Simulation summary

DD-PBE0 gives an O vacancy holding one H in amorphous In-Ga oxide (In:Ga = 3:1) (remark: a learned potential made the glass; not checked against measurements; leaves out levels buried in the valence band; some of its traps are shallow in r2SCAN, and may ionise in a larger cell) a standard deviation over sites of the occupied Kohn-Sham defect level, charge -1 of 0.40 eV.